{"formula": "4H-CSi", "sg": "P6₃mc", "case": "Si-on-C antisite defect adjacent to an O interstitial, 4H polytype, charge -1, spin 1/2, on the hexagonal site of C, about Cs symmetry, nucleus: Si with 3 C at 1.86 to 1.89 Å and 1 Si at 2.22 Å, 2.22 Å from the atom with the most spin", "xc": "r²SCAN on HSE06 geometries", "remark": "this charge is never the stable one; the isotropic part lacks core polarization", "isotropic hyperfine constant a(²⁹Si) [MHz]": -187, "anisotropic HF interaction constant b for ²⁹Si (defined by A∥ = a + 2b) [MHz]": -28.2}
{"formula": "diamond cubic Si", "sg": "Fd-3m", "case": "Au on a lattice site adjacent to S on a lattice site, charge 0, spin 1/2, about Cs symmetry, nucleus: Si with 4 Si at 2.36 to 2.37 Å, 5.91 Å from the atom with the most spin, mean of 2 alike", "xc": "HSE", "remark": "the isotropic part lacks core polarization", "isotropic hyperfine constant a(²⁹Si) [MHz]": -32.2, "anisotropic HF interaction constant b for ²⁹Si (defined by A∥ = a + 2b) [MHz]": -4.44}